According to DFT-r2SCAN, BaIr2P2 (I4/mmm) has a formation energy from the elements of -0.98 eV/atom.
According to DFT-r2SCAN, LiYAu2 (#225) has a formation energy from the elements of -0.74 eV/atom.
According to DFT-r2SCAN, CaN2 (Pa-3) has a formation energy from the elements of -0.55 eV/atom.
At the r2SCAN+rVV10 level, RbMgBi (P4/nmm) shows a formation energy from the elements of -0.62 eV/atom.